{"compound": "orthorhombic HgCu2Te2", "space_group": "#59", "method": "GGA-PBEsol", "remark": "without LO-TO splitting", "highest phonon wavenumber at q = 0 (without LO–TO splitting) [cm⁻¹]": 169}
{"compound": "ZrGaCd2", "space_group": "I4/mmm", "method": "GGA-PBEsol", "remark": "without LO-TO splitting", "highest phonon wavenumber at q = 0 (without LO–TO splitting) [cm⁻¹]": 191}
{"compound": "monoclinic Al2InScN4", "space_group": "#10", "system": "pressurized to 2 GPa", "method": "r²SCAN", "remark": "without LO-TO splitting", "highest phonon wavenumber at q = 0 (without LO–TO splitting) [cm⁻¹]": 688}
{"compound": "rhombohedral Al3NiPt2", "space_group": "#160", "method": "GGA-PBEsol", "remark": "without LO-TO splitting", "highest phonon wavenumber at q = 0 (without LO–TO splitting) [cm⁻¹]": 326}
{"compound": "cubic AlZnCuNi", "space_group": "#216", "method": "HSE", "remark": "without LO-TO splitting", "highest phonon wavenumber at q = 0 (without LO–TO splitting) [cm⁻¹]": 286}
{"compound": "Hf2RhZn", "space_group": "Fm-3m", "method": "HSE", "remark": "without LO-TO splitting", "highest phonon wavenumber at q = 0 (without LO–TO splitting) [cm⁻¹]": 171}
{"compound": "hexagonal Cu2Mo", "space_group": "#191", "method": "BEEF-vdW", "remark": "without LO-TO splitting", "highest phonon wavenumber at q = 0 (without LO–TO splitting) [cm⁻¹]": 244}
{"compound": "L21 AlCu2Ti", "system": "+1.6% (001) biaxial strain, out-of-plane dimension fixed", "method": "GGA-PBEsol", "remark": "without LO-TO splitting", "highest phonon wavenumber at q = 0 (without LO–TO splitting) [cm⁻¹]": 283}
{"compound": "SrPbZnO2ICl", "space_group": "Cm", "method": "MACE-MPA-0 (machine-learned potential)", "remark": "without LO-TO splitting", "highest phonon wavenumber at q = 0 (without LO–TO splitting) [cm⁻¹]": 629}
{"compound": "trigonal Pt2ZrSe4Te2", "space_group": "#164", "method": "rVV10", "remark": "without LO-TO splitting", "highest phonon wavenumber at q = 0 (without LO–TO splitting) [cm⁻¹]": 234}
{"compound": "Cs2AgAuTe2", "space_group": "P-6m2", "system": "-0.5% uniaxial strain along [0001]", "method": "PET-OMat-S+D3(BJ) (machine-learned potential)", "remark": "without LO-TO splitting", "highest phonon wavenumber at q = 0 (without LO–TO splitting) [cm⁻¹]": 141}
{"compound": "orthorhombic PtSiS", "space_group": "#29", "method": "r²SCAN", "remark": "without LO-TO splitting", "highest phonon wavenumber at q = 0 (without LO–TO splitting) [cm⁻¹]": 452}
{"compound": "monoclinic VCa5O6", "space_group": "#12", "system": "-2% [010] uniaxial strain", "method": "GGA-PBEsol", "remark": "not the ground state; without LO-TO splitting", "highest phonon wavenumber at q = 0 (without LO–TO splitting) [cm⁻¹]": 484}
{"compound": "trigonal SnGeSi", "space_group": "#156", "method": "GGA-PBEsol", "remark": "without LO-TO splitting", "highest phonon wavenumber at q = 0 (without LO–TO splitting) [cm⁻¹]": 448}
{"compound": "rhombohedral Zn4CdS3Se2", "space_group": "#160", "system": "using the MgZn4S3Se2 cell parameters", "method": "r²SCAN", "remark": "without LO-TO splitting", "highest phonon wavenumber at q = 0 (without LO–TO splitting) [cm⁻¹]": 347}
{"compound": "V2Fe", "space_group": "Fddd", "method": "PET-OMat-S (machine-learned potential)", "remark": "without LO-TO splitting", "highest phonon wavenumber at q = 0 (without LO–TO splitting) [cm⁻¹]": 312}
{"compound": "CaMgSe2", "space_group": "R-3m", "method": "GGA-PBEsol", "remark": "without LO-TO splitting", "highest phonon wavenumber at q = 0 (without LO–TO splitting) [cm⁻¹]": 285}
{"compound": "rhombohedral MoNaCl6", "space_group": "#148", "system": "+1% [0001] uniaxial strain", "method": "PET-OMat-S (machine-learned potential)", "remark": "without LO-TO splitting", "highest phonon wavenumber at q = 0 (without LO–TO splitting) [cm⁻¹]": 344}
{"compound": "tetragonal Al3Mo2", "space_group": "#83", "method": "PET-MAD-S 1.6 (machine-learned potential)", "remark": "without LO-TO splitting", "highest phonon wavenumber at q = 0 (without LO–TO splitting) [cm⁻¹]": 421}
{"compound": "cubic iron disilicide", "space_group": "#225", "system": "+0.5% (111) biaxial strain", "method": "MACE-MPA-0 (machine-learned potential)", "remark": "without LO-TO splitting", "highest phonon wavenumber at q = 0 (without LO–TO splitting) [cm⁻¹]": 274}
{"compound": "rhombohedral GaIn4P2Sb3", "space_group": "#160", "system": "using the In4GaAs2Sb3 cell parameters", "method": "PET-OMat-S (machine-learned potential)", "remark": "without LO-TO splitting", "highest phonon wavenumber at q = 0 (without LO–TO splitting) [cm⁻¹]": 278}
{"compound": "rhombohedral PtSnTiS6", "space_group": "#146", "system": "-1.2% (0001) biaxial strain", "method": "r²SCAN+D3(BJ)", "remark": "without LO-TO splitting", "highest phonon wavenumber at q = 0 (without LO–TO splitting) [cm⁻¹]": 345}
{"compound": "monoclinic TeBr3", "space_group": "#8", "system": "pressurized to 2 GPa", "method": "PET-OMat-S+D3(BJ) (machine-learned potential)", "remark": "without LO-TO splitting", "highest phonon wavenumber at q = 0 (without LO–TO splitting) [cm⁻¹]": 227}
{"compound": "Cu2CdTiS4", "space_group": "I-42m", "method": "r²SCAN", "remark": "without LO-TO splitting", "highest phonon wavenumber at q = 0 (without LO–TO splitting) [cm⁻¹]": 411}